First-principles data

YB12 (space group Fm-3m) by HSE06 (remark: doubtful: it includes the strain energy of another functional's geometry) → formation energy -0.25 eV per atom
Sc3Si (space group Pm-3m) by PBEsol → density of states N(E) averaged over approximately EF ± 0.4 eV 1.350 states/eV per atom